Calculated properties

formula; space group; theory; remark; bulk over shear modulus; longitudinal sound speed [km/s]; transverse sound speed [km/s]; mean sound speed [km/s]; Debye temperature [K]; minimum lattice thermal conductivity [W/(m K)]
Fe2IrGa intermetallic; P4/mmm, no. 123; r2SCAN; metallic, and in good metals electrons carry most of the heat; 2.58; 5.13; 2.59; 2.91; 367; 1.0
BaSbO4B; Pnma, no. 62; r2SCAN; -; 2.06; 4.16; 2.26; 2.52; 301; 0.78
HfPd6Zn5; Cmmm; r2SCAN; metallic, and in good metals electrons carry most of the heat; 2.91; 4.64; 2.25; 2.53; 308; 0.85
Ni3AuAl2 intermetallic; P4/mmm, no. 123; r2SCAN; metallic, and in good metals electrons carry most of the heat; 3.03; 5.22; 2.50; 2.81; 361; 1.1
Sn2Sb2Te5; P-3m1, no. 164; r²SCAN+rVV10; -; 1.77; 2.95; 1.68; 1.86; 174; 0.34
CrRbIO6; C2, no. 5; r2SCAN; -; 2.51; 4.61; 2.35; 2.63; 312; 0.82
CaPtZnGa2 intermetallic; Imm2, no. 44; r2SCAN; metallic, and in good metals electrons carry most of the heat; 3.22; 3.87; 1.81; 2.04; 228; 0.59
CoGeAs; P21/c; r2SCAN; metallic, and in good metals electrons carry most of the heat; 1.73; 5.51; 3.15; 3.50; 422; 1.1